Simulation summary

cubic SrTiO₃(100) on tetragonal Cu₂HgGeS₄(001) by r2SCAN+rVV10 with HSE06 band edges => valence band offset of the film with respect to the substrate -1.53 eV, conduction band offset of the film with respect to the substrate 0.718 eV
hexagonal ZnO(11-20) on cubic CaO(100), lattice match 2 by r2SCAN+rVV10 with HSE06 band edges => valence band offset of the film with respect to the substrate -0.555 eV, conduction band offset of the film with respect to the substrate -3.35 eV
rhombohedral Sb₂Te₃(0001) on cubic LaP(100) by r2SCAN+rVV10 with HSE06 band edges => valence band offset of the film with respect to the substrate -0.289 eV, conduction band offset of the film with respect to the substrate -0.152 eV
cubic BaF₂(110) on tetragonal CdZnTe₂(100) [zincblende (110)] by r2SCAN+rVV10 with HSE06 band edges => valence band offset of the film with respect to the substrate -4.44 eV, conduction band offset of the film with respect to the substrate 2.87 eV
orthorhombic TlF(100) on orthorhombic CsPbBr₃(010) by r2SCAN+rVV10 with HSE06 band edges => valence band offset of the film with respect to the substrate -0.609 eV, conduction band offset of the film with respect to the substrate 1.22 eV
orthorhombic Ba₃P₄(010) on tetragonal CuGaS₂(101) by r2SCAN+rVV10 with HSE06 band edges => valence band offset of the film with respect to the substrate 0.483 eV, conduction band offset of the film with respect to the substrate -0.630 eV
t-ZrO₂(101) on hexagonal MoTe₂(0001) by r2SCAN+rVV10 with HSE06 band edges => valence band offset of the film with respect to the substrate -2.77 eV, conduction band offset of the film with respect to the substrate 1.71 eV
α-Li₃N(10-10) on cubic RbH(100) by r2SCAN+rVV10 with HSE06 band edges => valence band offset of the film with respect to the substrate 1.80 eV, conduction band offset of the film with respect to the substrate -0.0915 eV
cubic LiBr(100) on tetragonal BaO₂(001) by r2SCAN+rVV10 with HSE06 band edges => valence band offset of the film with respect to the substrate 0.284 eV, conduction band offset of the film with respect to the substrate 2.56 eV
orthorhombic Ca₂SnO₄(101) on tetragonal BaTiO₃(110) by r2SCAN+rVV10 with HSE06 band edges => valence band offset of the film with respect to the substrate 0.146 eV, conduction band offset of the film with respect to the substrate 1.34 eV
cubic KMgF₃(110) on orthorhombic SrSnO₃(001), lattice match 3 by r2SCAN+rVV10 with HSE06 band edges => valence band offset of the film with respect to the substrate -2.96 eV, conduction band offset of the film with respect to the substrate 3.27 eV
Fm-3m Na2O(110) on F-43m SiGe(110) by r2SCAN+rVV10 with HSE06 band edges => valence band offset of the film with respect to the substrate -3.54 eV, conduction band offset of the film with respect to the substrate -0.956 eV
zircon-type ZrSiO₄(100) on cubic antiperovskite Na₃OCl(110) by r2SCAN+rVV10 with HSE06 band edges => valence band offset of the film with respect to the substrate -4.04 eV, conduction band offset of the film with respect to the substrate -1.21 eV
trigonal BaMg₂P₂(0001) on rhombohedral SmSI(0001) by r2SCAN+rVV10 with HSE06 band edges (remark: 4f levels left out) => valence band offset of the film with respect to the substrate 2.36 eV, conduction band offset of the film with respect to the substrate 0.939 eV
cubic ZnTe(110) on monoclinic As₂Se₃(010) by r2SCAN+rVV10 with HSE06 band edges => valence band offset of the film with respect to the substrate 0.666 eV, conduction band offset of the film with respect to the substrate 0.735 eV
cubic InAs(110) on rhombohedral RbTmO₂(10-14) by r2SCAN+rVV10 with HSE06 band edges (remark: 4f levels left out) => valence band offset of the film with respect to the substrate 1.66 eV, conduction band offset of the film with respect to the substrate -3.17 eV
monoclinic AlGa₃N₄(010) [wurtzite (11-20)] on monoclinic ScAl₃N₄(010) [wurtzite (11-20)] by r2SCAN+rVV10 with HSE06 band edges => valence band offset of the film with respect to the substrate 0.521 eV, conduction band offset of the film with respect to the substrate -0.786 eV
cubic KCl(110) on cubic Y₃Al₅O₁₂(110), lattice match 2 by r2SCAN+rVV10 with HSE06 band edges => valence band offset of the film with respect to the substrate -1.10 eV, conduction band offset of the film with respect to the substrate -0.753 eV
trigonal GeO₂(10-10) on α-SeO₂(100) by r2SCAN+rVV10 with HSE06 band edges => valence band offset of the film with respect to the substrate -1.54 eV, conduction band offset of the film with respect to the substrate -1.13 eV
tetragonal MgF₂(100) on monoclinic Zn₂V₂O₇(021), lattice match 3 by r2SCAN+rVV10 with HSE06 band edges => valence band offset of the film with respect to the substrate -2.35 eV, conduction band offset of the film with respect to the substrate 3.83 eV
P63mc CdSe(10-10) on P63mc CdS(10-10) by r2SCAN+rVV10 with HSE06 band edges => valence band offset of the film with respect to the substrate 0.621 eV, conduction band offset of the film with respect to the substrate -0.113 eV
R-3m BaNiF6(11-20) on R-3c Al2O3(0001) by r2SCAN+rVV10 with HSE06 band edges => valence band offset of the film with respect to the substrate -2.35 eV, conduction band offset of the film with respect to the substrate -6.57 eV
R-3 NaBiO3(0001) on C2/c Nb2O5(100) by r2SCAN+rVV10 with HSE06 band edges => valence band offset of the film with respect to the substrate 0.306 eV, conduction band offset of the film with respect to the substrate -1.17 eV
Fd-3m Ag2MoO4(110) on P213 OsSi(110) by r2SCAN+rVV10 with HSE06 band edges => valence band offset of the film with respect to the substrate -2.09 eV, conduction band offset of the film with respect to the substrate 0.610 eV